Calculated properties

ordered GaP$_{0.75}$As$_{0.25}$ (Cm), [010] axis strained by +3%, remaining dimensions unchanged / revPBE+D3(BJ) / CBM effective mass 0.08 m₀
In2SeS (P3m1), at 4.5 GPa / r2SCAN+rVV10 / CBM effective mass 0.13 m₀
TaBiSr$_2$O$_6$ (Pmm2), under 2 GPa pressure / GGA-PBEsol (remark: doubtful) / CBM effective mass 3.36 m₀
BiAuCl$_4$ (C2/m) / RPBE / CBM effective mass 0.76 m₀
InCsCl$_4$ (P4$_2$/nmc) / GGA-PBE / CBM effective mass 0.61 m₀
La$_2$S$_2$Te (I4/mmm) / GGA-PBE (remark: doubtful) / CBM effective mass 0.41 m₀
ScY$_3$O$_6$ (P3m1), using the La$_3$ScO$_6$ cell parameters / GGA-PBE / CBM effective mass 1.26 m₀
NbVLi$_2$O$_6$ (Amm2), using the Li$_2$TaNbO$_6$ cell parameters / GGA-PBE (remark: doubtful) / CBM effective mass 6.75 m₀
ordered Mg$_{0.8}$Zn$_{0.2}$O (R$\bar{3}$m), -1.5% isotropic strain within the (10$\bar{1}$0) plane / GGA-PBE / CBM effective mass 0.37 m₀
CdF$_2$, 2D form, biaxially strained in plane by +1% / GGA-PBE / CBM effective mass 0.55 m₀
In3Ga3WO12 (R3) / LDA / CBM effective mass 0.25 m₀
ordered In$_{0.5}$Ga$_{0.5}$S (R3m) / PBE+D3(BJ) / CBM effective mass 0.16 m₀
Pb2SSe (P21/m), -2.4% uniaxial strain along [001] / GGA-PBE (remark: doubtful: the gap is so narrow that the bands may be inverted) / CBM effective mass 0.14 m₀
Ti$_2$SrPbO$_6$ (P4mm), using the BaSrTi$_2$O$_6$ cell parameters / GGA-PBE (remark: doubtful) / CBM effective mass 0.74 m₀
Ti$_3$SrBa$_2$O$_9$ (Cmmm), -2% isotropic strain within the (001) plane / GGA-PBEsol / CBM effective mass 0.55 m₀
Al$_2$GaBAs$_4$ (Cm) / GGA-PBEsol (remark: doubtful: the gap is so narrow that the bands may be inverted) / CBM effective mass 0.22 m₀
Ga$_2$InN$_3$ (Cm), +2% isotropic strain within the (100) plane / GLLB-SC / CBM effective mass 0.11 m₀
19H-SiC (P3m1) / GFN1-xTB (tight binding) / CBM effective mass 0.62 m₀ [measured: SiC (alpha, wurtzite, P63mc): electron mass 0.6 m_e (300 K)]
LuLaO$_3$ (P3m1) / r²SCAN / CBM effective mass 1.16 m₀
W4Se5Te3 (P3m1), -2.4% biaxial strain in the (0001) plane / PBE+D3(BJ) / CBM effective mass 0.42 m₀
ordered Ta$_{0.5}$Nb$_{0.5}$N (C2), under uniaxial strain of -2.4% in the [100] direction / LDA (remark: doubtful) / CBM effective mass 0.47 m₀
In$_2$ZnSe$_4$ (Aem2), +2.4% isotropic strain within the (001) plane / SCAN / CBM effective mass 0.14 m₀
GeSSe (P3m1) / MS2 (remark: doubtful: the gap is so narrow that the bands may be inverted) / CBM effective mass 0.33 m₀
AgLa$_3$SiS$_7$ (P6$_3$), (0001)-plane biaxial strain: -1.5%, cell clamped out of plane / PBE+D3(BJ) / CBM effective mass 0.91 m₀
Ga3NSe3 (P-62m), at 1.5 GPa / PBE+D3(BJ) (remark: doubtful) / CBM effective mass 0.22 m₀
Cs3ZnBr5 (I4/mcm, No. 140), -3% biaxial strain parallel to (001) / LDA / CBM effective mass 0.34 m₀
ordered W$_{0.75}$Mo$_{0.25}$S$_2$ (P$\bar{6}$m2), strained +0.75% in shear between [1$\bar{1}$00] and [0001] / GFN1-xTB (tight binding) / CBM effective mass 0.89 m₀
ordered Sn$_{0.75}$Ge$_{0.25}$O (Cm) / r²SCAN / CBM effective mass 0.28 m₀
Mg4SeTe3 (P3m1) / SCAN / CBM effective mass 0.23 m₀
rock-salt SrS (Fm-3m), at 3 GPa / TPSS / CBM effective mass 0.40 m₀
PtSr$_2$TeO$_6$ (I4/m) / GGA-PBEsol (remark: doubtful: the gap is so narrow that the bands may be inverted) / CBM effective mass 0.25 m₀
TiSiC$_2$ (P3m1) / GGA-PBE / CBM effective mass 0.87 m₀